rhombohedral CaSrNF (space group #160) by r2SCAN → elastic stiffness C11 134 GPa, elastic stiffness C12 45.9 GPa, elastic stiffness C13 17.4 GPa, elastic stiffness C33 138 GPa, elastic stiffness C44 5.3 GPa, elastic stiffness C14 1.3 GPa
monoclinic Y6Si2PTe3 (space group #12) by r²SCAN+rVV10 → elastic stiffness C11 157 GPa, elastic stiffness C12 23.6 GPa, elastic stiffness C13 30.2 GPa, elastic stiffness C22 131 GPa, elastic stiffness C23 58.8 GPa, elastic stiffness C33 124 GPa
trigonal Al6PtLa2 (space group #164) by r2SCAN → elastic stiffness C11 103 GPa, elastic stiffness C12 53.0 GPa, elastic stiffness C13 67.4 GPa, elastic stiffness C33 123 GPa, elastic stiffness C44 47.0 GPa, elastic stiffness C14 0.1 GPa
AuBiSb2 (space group C2/m) by r²SCAN+rVV10 → elastic stiffness C11 161 GPa, elastic stiffness C12 37.1 GPa, elastic stiffness C13 37.3 GPa, elastic stiffness C22 86.7 GPa, elastic stiffness C23 63.1 GPa, elastic stiffness C33 75.4 GPa
triclinic K4MnRu4(CO3)8·8H2O (space group #2) by r²SCAN+U+rVV10 → elastic stiffness C24 -5.1 GPa, elastic stiffness C25 -0.2 GPa, elastic stiffness C26 5.6 GPa, elastic stiffness C34 -3.1 GPa, elastic stiffness C35 -1.6 GPa, elastic stiffness C36 2.9 GPa
monoclinic C14H9BrOS (space group #4) by r²SCAN+rVV10 → elastic stiffness C11 21.3 GPa, elastic stiffness C12 10.5 GPa, elastic stiffness C13 6.0 GPa, elastic stiffness C22 16.5 GPa, elastic stiffness C23 10.4 GPa, elastic stiffness C33 24.9 GPa
orthorhombic CaIn2O4 (calcium indate) (space group #62) by r2SCAN → elastic stiffness C44 70.0 GPa, elastic stiffness C55 66.4 GPa, elastic stiffness C66 57.3 GPa
monoclinic Zn4Au2Ca3 (space group #12) by r2SCAN → elastic stiffness C46 3.7 GPa
ZnIn8Sn2 (space group C2/m) by r2SCAN (remark: elastically unstable) → elastic stiffness C46 -0.7 GPa
tetragonal WCuBa2O6 (space group #139) by r2SCAN → elastic stiffness C11 288 GPa, elastic stiffness C12 91.5 GPa, elastic stiffness C13 86.6 GPa, elastic stiffness C33 135 GPa, elastic stiffness C44 65.6 GPa, elastic stiffness C66 56.2 GPa
orthorhombic Cr2Zr (space group #63) by r2SCAN → elastic stiffness C11 183 GPa, elastic stiffness C12 58.7 GPa, elastic stiffness C13 24.0 GPa, elastic stiffness C22 133 GPa, elastic stiffness C23 69.6 GPa, elastic stiffness C33 144 GPa
orthorhombic Zn6SrBa5 (space group #65) by r2SCAN → elastic stiffness C44 17.9 GPa, elastic stiffness C55 17.9 GPa, elastic stiffness C66 13.5 GPa
Cs2ZnI4 (space group Pnma) by r²SCAN+rVV10 → elastic stiffness C11 19.9 GPa, elastic stiffness C12 8.5 GPa, elastic stiffness C13 8.8 GPa, elastic stiffness C22 23.4 GPa, elastic stiffness C23 6.2 GPa, elastic stiffness C33 18.7 GPa
tetragonal Zn2SeS (space group #115) by r2SCAN → elastic stiffness C11 124 GPa, elastic stiffness C12 32.5 GPa, elastic stiffness C13 58.0 GPa, elastic stiffness C33 98.2 GPa, elastic stiffness C44 45.0 GPa, elastic stiffness C66 20.1 GPa
tetragonal RhMgY2 (space group #123) by r2SCAN → elastic stiffness C11 108 GPa, elastic stiffness C12 51.7 GPa, elastic stiffness C13 49.8 GPa, elastic stiffness C33 53.9 GPa, elastic stiffness C44 31.3 GPa, elastic stiffness C66 23.3 GPa
orthorhombic La3Sb2Se (space group #71) by r²SCAN+rVV10 → elastic stiffness C44 21.3 GPa, elastic stiffness C55 67.3 GPa, elastic stiffness C66 22.4 GPa
orthorhombic Zn6CuIr (space group #25) by r2SCAN → elastic stiffness C11 243 GPa, elastic stiffness C12 91.9 GPa, elastic stiffness C13 89.4 GPa, elastic stiffness C22 229 GPa, elastic stiffness C23 91.1 GPa, elastic stiffness C33 198 GPa
BaMg2S3 (space group Immm) by r2SCAN → elastic stiffness C44 40.2 GPa, elastic stiffness C55 23.0 GPa, elastic stiffness C66 37.9 GPa
Y3Pd2Zn4 (space group C2/m) by r2SCAN → elastic stiffness C11 108 GPa, elastic stiffness C12 74.7 GPa, elastic stiffness C13 59.8 GPa, elastic stiffness C22 144 GPa, elastic stiffness C23 74.3 GPa, elastic stiffness C33 108 GPa
Ca2CoTiO6 (space group P21/c) by r²SCAN+U → elastic stiffness C46 1.7 GPa
orthorhombic AuNb2N (space group #63) by r2SCAN → elastic stiffness C44 81.8 GPa, elastic stiffness C55 76.9 GPa, elastic stiffness C66 44.8 GPa
tetragonal PdRuTi4 (space group #123) by r2SCAN → elastic stiffness C11 292 GPa, elastic stiffness C12 97.7 GPa, elastic stiffness C13 119 GPa, elastic stiffness C33 221 GPa, elastic stiffness C44 87.8 GPa, elastic stiffness C66 75.6 GPa
hexagonal In4Ag6Sr (space group #174) by r2SCAN → elastic stiffness C11 85.6 GPa, elastic stiffness C12 68.6 GPa, elastic stiffness C13 46.4 GPa, elastic stiffness C33 108 GPa, elastic stiffness C44 22.7 GPa
triclinic V2AgF12 (space group #2) by r²SCAN+rVV10 → elastic stiffness C45 -4.4 GPa, elastic stiffness C46 -0.2 GPa, elastic stiffness C56 -2.4 GPa
triclinic VZnCsP6O18 (space group #1) by r²SCAN+U → elastic stiffness C24 -9.9 GPa, elastic stiffness C25 -6.6 GPa, elastic stiffness C26 10.2 GPa, elastic stiffness C34 3.7 GPa, elastic stiffness C35 -9.1 GPa, elastic stiffness C36 5.8 GPa
Ba6Fe8S15 (space group I4/m) by r2SCAN → elastic stiffness C16 3.7 GPa
rhombohedral Li8PbO6 (octalithium plumbate) (space group #148) by r2SCAN → elastic stiffness C11 170 GPa, elastic stiffness C12 55.4 GPa, elastic stiffness C13 48.9 GPa, elastic stiffness C33 173 GPa, elastic stiffness C44 62.2 GPa, elastic stiffness C14 -1.2 GPa
Rb2UO2S2 (space group C2/m) by r²SCAN+rVV10 → elastic stiffness C11 46.1 GPa, elastic stiffness C12 14.0 GPa, elastic stiffness C13 21.5 GPa, elastic stiffness C22 81.6 GPa, elastic stiffness C23 26.9 GPa, elastic stiffness C33 49.9 GPa
monoclinic Ga2Pd4Y3 (space group #12) by r2SCAN → elastic stiffness C46 -6.2 GPa
orthorhombic IrSe2 (iridium diselenide) (space group #62) by r2SCAN → elastic stiffness C11 237 GPa, elastic stiffness C12 83.2 GPa, elastic stiffness C13 75.0 GPa, elastic stiffness C22 217 GPa, elastic stiffness C23 54.3 GPa, elastic stiffness C33 99.1 GPa
tetragonal B2AsP (space group #115) by r2SCAN → elastic stiffness C11 375 GPa, elastic stiffness C12 20.6 GPa, elastic stiffness C13 70.4 GPa, elastic stiffness C33 323 GPa, elastic stiffness C44 175 GPa, elastic stiffness C66 126 GPa
cubic SnPtGdLi (space group #216) by r2SCAN → elastic stiffness C11 150 GPa, elastic stiffness C12 74.6 GPa, elastic stiffness C44 64.9 GPa